Computed values

formula, space group, case, functional, remark, result
Si, -, "Pt–O defect pair (Pt_Si–O_i), charge -1, Cs symmetry, local vibrational mode: the 2nd highest of 2, mostly of atoms other than the defect's O", RPBE at r2SCAN's lattice, -, "harmonic wavenumber (64-site cell, one k-point) 565 cm-1"
NH2-functionalized (101) face of α-cristobalite SiO2 (4.9 groups/nm²), -, "band of the skeletal bend at N bonded to two C and Hf (mixed with the skeletal bend at Hf bonded to five N; the lower in wavenumber of 2 such; one mode per cell) at the reacting site after the step N-H* + Hf(NEtMe)4 → N-Hf(NEtMe)3* + HNEtMe, slab model with a cell area of 1.6 nm²", rev-vdW-DF2, "such values missed their lab check in r2SCAN+rVV10; one of several forms of this termination; the product may have lower forms; less sure, as it couples to atoms that were held", harmonic wavenumber 336 cm-1
"hydroxylated monoclinic HfO2(-111), with 2.3 terminal OH and 2.3 bridging OH per nm²", -, "band of the bend of OH bonded to two Hf (the 2nd highest in wavenumber of 5 such; one mode per cell) at the reacting site before the step O-H* + O-HfCl3* → (O)2HfCl2* + HCl (earlier: HfCl4 binds at O-H and loses Cl as HCl), 1.3 nm² cell", r2SCAN+rVV10, such values missed their lab check in r2SCAN+rVV10, harmonic wavenumber 933 cm-1; harmonic wavenumber with D in place of H 672 cm-1
4H-SiC, P63mc, "Sc on Si's site next to interstitial C, 4H polytype, charge -1, Cs symmetry, local vibrational mode: the highest of 3, mainly a stretch of C-C", HSE06 at r2SCAN's lattice, -, harmonic wavenumber 1539 cm-1
clean Si0.75Ge0.25(001)-2×1, -, "band of the bend of SiH bonded to Ge and two Si (2 modes per cell) at the reacting site after the step Si2H6(g) → Si2H5* + H* (at the two atoms of one dimer (bare Si and bare Si)), slab model with a cell area of 2.4 nm²", r2SCAN+rVV10, the product may have lower forms, harmonic wavenumber (intensity-weighted mean) 616 cm-1; harmonic wavenumber with D in place of H 463 cm-1
"hydroxylated α-Al2O3(0001), with 15.3 bridging OH per nm²", -, "band of the Al-O stretch of OH bonded to two Al (mixed with the motion of the slab's own bonds; one mode per cell) at the reacting site after the step O-H* + SiCl4 → O-SiCl3* + HCl, 1.4 nm² cell", PBEsol, "such values missed their lab check in r2SCAN+rVV10; the product may have lower forms; less sure, as it couples to atoms that were held", harmonic wavenumber 669 cm-1
β-Si3N4(0001) with surface densities of 6.0 nm⁻² for NH2 and 6.0 nm⁻² for NH, -, "band of the antisymmetric N-C stretch of CH3 bonded to N (mixed with the rock of CH3 bonded to N; one mode per cell) at the reacting site after the step N-H* + HfCp(NMe2)3 → N-Hf(C5H5)(NMe2)2* + HNMe2, slab model with a cell area of 1.5 nm²", PBEsol, such values missed their lab check in r2SCAN+rVV10; the product may have lower forms, harmonic wavenumber 1164 cm-1
hydroxylated (111) surface of bixbyite In2O3 with a bridging OH density of 3.4 nm⁻², -, "band of the bend of OH bonded to Hf and In (the lower in wavenumber of 2 such; one mode per cell) at the reacting site after the step O-H* + HfCl4 → O-HfCl3* + HCl, slab model with a cell area of 1.8 nm²", PBEsol, such values missed their lab check in r2SCAN+rVV10; the product may have lower forms, harmonic wavenumber 533 cm-1
clean AlN(10-10), -, "band of the rock of NH2 bonded to Al and N (mixed with the twist of NH2 bonded to Al and N; one mode per cell) at the reacting site after the step N2H4(g) → N2H3* + H* (at two bonded surface atoms (bare Al and bare N)), slab model with a cell area of 1.2 nm²", r2SCAN+rVV10, the product may have lower forms, harmonic wavenumber 751 cm-1; harmonic wavenumber with D in place of H 607 cm-1
HfSiO4, I41/amd, "N on O's site next to interstitial H, charge 0, C1 symmetry, local vibrational mode: the 2nd highest of 3, a bend or wag of H across its bond to N", RPBE at r2SCAN's lattice, may lie within the host's longitudinal optical band, harmonic wavenumber 1140 cm-1
wurtzite ZnO, P63mc, "vacancy of O next to interstitial H, charge +1, C3v symmetry, local vibrational mode: the highest of 2, 2-fold degenerate", r²SCAN, the H fills the vacancy, "harmonic wavenumber 889 cm-1; harmonic wavenumber (72-site cell, one k-point) 890 cm-1; harmonic wavenumber (D in place of the defect's H) 649 cm-1"